DFT results

When the recoil ejection of Cl from the surface of ruthenium (0001) (clean starting surface, added chlorine coverage 15.9 nm⁻²) (single recoil event of 3.496 eV, outermost Cl knocked outward at 0° to the surface normal, 1 Cl-Ru bond to the substrate, 0.76 nm² supercell at 0 K) is calculated with r2SCAN molecular dynamics, the potential energy gain after 174.78 fs is 2.43 eV.

When one impact of a neutral 25 eV Xe atom on bare W(110) (incident along the normal, aimed at a point 0.1 Å from the highest W atom, on a line that passes 0.10 Å from W at the top and 1.48 Å from W 2.1 Å below the top, slab at 0 K, depths below the host's highest atom, negative above it) is calculated with r2SCAN molecular dynamics (remark: one trajectory, not a mean), the potential energy gain after 1.3 fs is -0.05 eV, the potential energy gain after 11.6 fs is -0.07 eV, the potential energy gain after 22.3 fs is -0.06 eV, the potential energy gain after 33 fs is 0.35 eV, the potential energy gain after 44.1 fs is 5.28 eV and the potential energy gain after 54.9 fs is 16.15 eV.

We ran r2SCAN molecular dynamics on the recoil ejection of F from the surface of fluorinated monoclinic HfO2(001), with 7.6 bridging F per nm², then modified (added HF: 0.9 per nm²) (single recoil event of 8.155 eV, outermost F knocked outward at 0° to the surface normal, 1 F-Hf bond to the substrate, 1.06 nm² supercell at 0 K) (remark: the fragment may still share charge with the slab where its flight was stopped) and found that its potential energy gain after 6.09 fs is 1.31 eV, its potential energy gain after 12.93 fs is 2.89 eV, its potential energy gain after 19.37 fs is 3.87 eV, its potential energy gain after 28.06 fs is 4.73 eV, its potential energy gain after 37.06 fs is 5.28 eV and its potential energy gain after 47.56 fs is 5.58 eV.